Simulation summary

compound & system & theory & remark & result \\
\hline
hafnon (hafnium silicate) & complex formed by an O vacancy and a Si antisite on the Hf site, charge 0 & DFT-r2SCAN & such values missed their lab check; the frozen core may make Si's shifts 10 to 20% too large & initial-state chemical shift of the silicon 2p binding energy for one atom 1.3 Å from the centre of the defect, referenced to the perfect lattice 2.70 eV; initial-state chemical shift of the silicon 2p binding energy for one atom 2.7 Å from the centre of the defect, referenced to the perfect lattice -0.93 eV; initial-state chemical shift of the silicon 2p binding energy for one atom 3.1 Å from the centre of the defect, referenced to the perfect lattice 0.62 eV \\
4H-silicon carbide & complex formed by Si-site Ge and C-site F, 4H polytype, charge +3, on the C site with 4 Si at 1.88 to 1.90 Å and the Si site with 4 C at 1.89 to 1.90 Å & DFT-r2SCAN & such values missed their lab check & initial-state chemical shift of the silicon 2p binding energy for one atom 3.8 Å from the centre of the defect, referenced to the perfect lattice 1.02 eV; ΔE_B(Si 2p) relative to the perfect crystal (initial state, mean of 2 atoms 3.9 Å from the defect centre) 1.05 eV; initial-state chemical shift of the carbon 1s binding energy for one atom 3.9 Å from the centre of the defect, referenced to the perfect lattice 1.22 eV; ΔE_B(C 1s) relative to the perfect crystal (initial state, mean of 2 atoms 4.0 Å from the defect centre) 1.40 eV \\